Formula	Symmetry	Case	Theory	Remark	ΔE vs. lowest-energy terrace site [eV]
hexagonal ruthenium (Ru)	P63/mmc	atomic hydrogen adsorbed on the (0001) surface, close-packed A step (square-faceted riser), non-reconstructed (01-19) vicinal with terraces of mean width 10.5 Å bounded alternately by A and B steps, H midway between steps at an hcp hollow site with 3 terrace Ru neighbors, line density 1 H per 8.1 Å of step	r2SCAN+rVV10 on rescaled PBEsol geometries	not checked against measurements	0.09
Pt	Fm-3m	adsorbed atomic H on the (111) surface, unreconstructed, with the B step (close-packed, with a triangular microfacet), on the vicinal (332) surface with terraces 12.8 Å wide, one H per 8.3 Å of step, with H at the step, bonded to 2 Pt of the step's edge	r2SCAN+rVV10 on rescaled PBEsol geometries	not checked against measurements	0.07
Ni	Fm-3m	adsorbed atomic S on the (111) surface, unreconstructed, with the A step (close-packed, with a square microfacet), on the vicinal (557) surface with terraces 12.0 Å wide, one S per 7.3 Å of step, with S at the step, bonded to 2 Ni of the step's foot, 2 Ni of the step's edge and 1 Ni of the terrace	DFT-PBEsol	not checked against measurements	-0.56
cubic copper (Cu)	Fm-3m	atomic sulfur adsorbed on the (100) surface, S adsorbed at the step and coordinated to 2 Cu in the edge row and 2 Cu in the terrace, on unreconstructed stepped (9 -1 1) with 11.4 Å terraces and steps parallel to [011], one S every 7.6 Å along the step	DFT-PBEsol	not checked against measurements	-0.02